Computed values

We ran transition-state theory on optB88-vdW//r²SCAN+rVV10 on the reaction Ru(EtCp)2 → C14H17Ru* + H* (by C-H scission; Ru(EtCp)2 = bis(ethylcyclopentadienyl)ruthenium) at a full inhibitor layer of butylphosphonic acid (bound by BuPO3H2 → PC4H10O3* + ½ H2; 5.9 per nm²) on Mo(110) (clean surface) (1.54 nm² slab cell, gas phase at 10 Pa) (remark: not checked against measurements; a surface atom is drawn up, over an unknown barrier; an inhibitor lifts off the surface, over an unknown barrier; from a constrained structure, not a true saddle; includes a rearrangement of the surface; its electronic state is in doubt; the inhibitors move aside, over an unknown barrier; with estimated vibrations) and found that its log k (base 10, k in s⁻¹) for the surface reaction from the adsorbed state at 250 °C is -71.5.
When the reaction Mo(MeCp)(CO)2(NO) → Mo(MeCp)(CO)2* + NO* (Mo(MeCp)(CO)2(NO) = dicarbonyl(methylcyclopentadienyl)(nitrosyl)molybdenum) on Co(0001) (clean surface) (0.84 nm² slab cell, gas phase at 10 Pa) is calculated with transition-state theory on rev-vdW-DF2//r²SCAN+rVV10 (remark: this method missed its lab check on sticking probabilities; a higher saddle may lie on the way; other bonds change too; with estimated vibrations), the log k (base 10, k in s⁻¹) for the surface reaction from the adsorbed state at 250 °C is 10.1.
When the reaction [C5H7O2]* + Ru(dmbd)(CO)3 → [C5H7O2]Ru(dmbd)(CO)2* + CO (Ru(dmbd)(CO)3 = tricarbonyl(2,3-dimethylbutadiene)ruthenium) at a full inhibitor layer of acetylacetone (enol) (bound by Hacac → C5H7O2* + ½ H2; 3.4 per nm²) on bare TiN(100) surface (1.78 nm² slab cell, gas phase at 10 Pa) is calculated with transition-state theory on optB88-vdW//r²SCAN+rVV10 (remark: not checked against measurements; from a constrained structure, not a true saddle; its electronic state is in doubt; with estimated vibrations), the log k (base 10, k in s⁻¹) for the surface reaction from the adsorbed state at 250 °C is -40.8.
We ran transition-state theory on HSE06-D3(BJ)//r²SCAN+rVV10 on the reaction MoCl5 → MoCl4* + Cl* at a full inhibitor layer of 3-hexyne (bound by hexyne + H* → C6H11*; 2.7 per nm²) on a-TiO2 with a surface OH coverage of 4.1 per nm² (1.46 nm² slab cell, gas phase at 10 Pa) (remark: not checked against measurements; from a constrained structure, not a true saddle; its electronic state is in doubt; one patch of a glass that a learned potential made; with estimated vibrations) and found that its log k (base 10, k in s⁻¹) for the surface reaction from the adsorbed state at 400 °C is 3.7.
When the reaction O-H* + Mo(PhEt)2 → O-Mo(PhEt)(PhEt·H)* (Mo(PhEt)2 = bis(ethylbenzene)molybdenum) at a full inhibitor layer of butylphosphonic acid (bound by BuPO3H2 + OH* → PC4H10O3* + H2O; 5.4 per nm²) on a-Al2O3 with a surface OH coverage of 7.2 per nm² (1.11 nm² slab cell, gas phase at 10 Pa) is calculated with transition-state theory on rev-vdW-DF2//r²SCAN+rVV10 (remark: not checked against measurements; a surface atom is drawn up, over an unknown barrier; crowded by its periodic images; from a constrained structure, not a true saddle; one patch of a glass that a learned potential made; the reference layer relaxed to a lower form; the slab has a lower form; with estimated vibrations), the log k (base 10, k in s⁻¹) for the surface reaction from the adsorbed state at 250 °C is -146.6.
When the reaction Ru(EtCp)2 → Ru(EtCp)* + EtCp* (Ru(EtCp)2 = bis(ethylcyclopentadienyl)ruthenium) at a full inhibitor layer of 3-hexyne (bound by hexyne → C6H9* + ½ H2; 3.4 per nm²) on W(110) (clean surface) (1.48 nm² slab cell, gas phase at 10 Pa) is calculated with transition-state theory on rev-vdW-DF2//r²SCAN+rVV10 (remark: not checked against measurements; from a constrained structure, not a true saddle; its electronic state is in doubt; with estimated vibrations), the log k (base 10, k in s⁻¹) for the surface reaction from the adsorbed state at 250 °C is -72.1.
We ran transition-state theory on rev-vdW-DF2//r²SCAN+rVV10 on the reaction [C5H4N]* + Ru(dmbd)(CO)3 → [C5H4N]Ru(dmbd)(CO)2* + CO (Ru(dmbd)(CO)3 = tricarbonyl(2,3-dimethylbutadiene)ruthenium) at a full inhibitor layer of pyridine (bound by pyridine → C5H4N* + ½ H2; 4.7 per nm²), less one molecule per cell, on Cu(111) (clean surface) (1.48 nm² slab cell, gas phase at 10 Pa) (remark: not checked against measurements; from a constrained structure, not a true saddle; with estimated vibrations) and found that its log k (base 10, k in s⁻¹) for the surface reaction from the adsorbed state at 250 °C is -26.9.
When the reaction Ru(chd)(CO)3 → Ru(chd)(CO)2* + CO (Ru(chd)(CO)3 = tricarbonyl(1,3-cyclohexadiene)ruthenium) at a full inhibitor layer of bis(dimethylamino)dimethylsilane (bound by SiMe2(NMe2)2 + H* → SiC4H12N* + C2H7N; 0.7 per nm²) on SiOCH model surface of methylated a-SiO2 (2.8 Si-CH3/nm², 1.4 OH/nm²) (1.45 nm² slab cell, gas phase at 10 Pa) is calculated with transition-state theory on ωB97M-V//r²SCAN+rVV10 (remark: not checked against measurements; a spectator ligand has slipped on or left its metal; from a constrained structure, not a true saddle; one patch of a glass that a learned potential made; the constraint may raise the top; the slab may have a lower form; the true top may be higher; with estimated vibrations), the log k (base 10, k in s⁻¹) for the surface reaction from the adsorbed state at 250 °C is -8.1.
We ran transition-state theory on HSE06-D3(BJ)//r²SCAN+rVV10 on the reaction N-[C3H7Cl2Si]* + MoCl5 → N-MoCl4* + [C3H7Cl2Si]Cl at a full inhibitor layer of trichloro(propyl)silane (bound by Si(nPr)Cl3 + H* → SiC3H7Cl2* + HCl; 2.6 per nm²) on amorphous Si3N4, surface groups: 4.3 NH2/nm² + 4.3 NH/nm² (1.16 nm² slab cell, gas phase at 10 Pa) (remark: not checked against measurements; from a constrained structure, not a true saddle; its edge-sharing tetrahedra may be unusually reactive; its electronic state is in doubt; one patch of a glass that a learned potential made; the slab has a lower form; with estimated vibrations) and found that its log k (base 10, k in s⁻¹) for the surface reaction from the adsorbed state at 400 °C is -15.2.
When the reaction O-H* + HfCl4 → O-HfCl3* + HCl at a full inhibitor layer of butylphosphonic acid (bound by BuPO3H2 + OH* → PC4H10O3* + H2O; 4.5 per nm²), less one molecule per cell, on hydroxylated (-111) surface of monoclinic ZrO2, with 4.5 bridging OH groups per nm² (1.33 nm² slab cell, gas phase at 10 Pa) is calculated with transition-state theory on HSE06-D3(BJ)//r²SCAN+rVV10 (remark: not checked against measurements; from a constrained structure, not a true saddle; the reference layer relaxed to a lower form; the true top may be higher; with estimated vibrations), the log k (base 10, k in s⁻¹) for the surface reaction from the adsorbed state at 250 °C is 5.8.
When the reaction Ru(EtCp)(NC4H4) → Ru(EtCp)* + NC4H4* (Ru(EtCp)(NC4H4) = (ethylcyclopentadienyl)(pyrrolyl)ruthenium) on Ru(0001) (clean surface) (1.01 nm² slab cell, gas phase at 10 Pa) is calculated with transition-state theory on optB88-vdW//r²SCAN+rVV10 (remark: r2SCAN+rVV10 missed its lab check on sticking probabilities; a higher saddle may lie on the way; crowded by its periodic images; the adsorbed molecule has a nearly broken bond), the log k (base 10, k in s⁻¹) for the surface reaction from the adsorbed state at 250 °C is 6.6.
When the reaction [C2H3O2]* + Hf(OtBu)4 → OtBu* + [C2H3O2]Hf(OtBu)3* (Hf(OtBu)4 = tetrakis(tert-butoxo)hafnium) at a full inhibitor layer of acetic acid (bound by AcOH + OH* → C2H3O2* + H2O; 6.7 per nm²), less one molecule per cell, on a-HfO2 with a surface OH coverage of 6.7 per nm² (1.19 nm² slab cell, gas phase at 10 Pa) is calculated with transition-state theory on ωB97M-V//r²SCAN+rVV10 (remark: not checked against measurements; crowded by its periodic images; from a constrained structure, not a true saddle; one patch of a glass that a learned potential made; other bonds change too; with estimated vibrations), the log k (base 10, k in s⁻¹) for the surface reaction from the adsorbed state at 250 °C is -3.0.
We ran transition-state theory on optB88-vdW//r²SCAN+rVV10 on the reaction O-H* + Ru(C6H6)(chd) → O-Ru(chd)(C6H6·H)* (Ru(C6H6)(chd) = (benzene)(1,3-cyclohexadiene)ruthenium) on W native oxide, modeled as a-WO3 with 4.1 OH/nm² (1.46 nm² slab cell, gas phase at 10 Pa) (remark: r2SCAN+rVV10 missed its lab check on sticking probabilities; a lower path may exist; one patch of a glass that a learned potential made; with estimated vibrations) and found that its log k (base 10, k in s⁻¹) for the surface reaction from the adsorbed state at 250 °C is 3.3.
We ran transition-state theory on optB88-vdW//r²SCAN+rVV10 on the reaction Ru(tmm)(CO)3 → C7H5O3Ru* + H* (by C-H scission; Ru(tmm)(CO)3 = tricarbonyl(trimethylenemethane)ruthenium) at a full inhibitor layer of butanethiol (bound by BuSH → C4H9S* + ½ H2; 5.4 per nm²) on Pt(111) (clean surface) (1.67 nm² slab cell, gas phase at 10 Pa) (remark: not checked against measurements; a surface atom is drawn up, over an unknown barrier; from a constrained structure, not a true saddle; with estimated vibrations) and found that its log k (base 10, k in s⁻¹) for the surface reaction from the adsorbed state at 250 °C is -29.1.
When the reaction Hf(NEtMe)4 → Hf(NEtMe)3* + NEtMe* (Hf(NEtMe)4 = tetrakis(ethylmethylamido)hafnium) on a-Ta2O5 with a surface OH coverage of 4.7 per nm² (1.27 nm² slab cell, gas phase at 10 Pa) is calculated with transition-state theory on optB88-vdW//r²SCAN+rVV10 (remark: r2SCAN+rVV10 missed its lab check on sticking probabilities; crowded by its periodic images; one patch of a glass that a learned potential made; other bonds change too; the slab has a lower form; with estimated vibrations), the log k (base 10, k in s⁻¹) for the surface reaction from the adsorbed state at 250 °C is 6.3.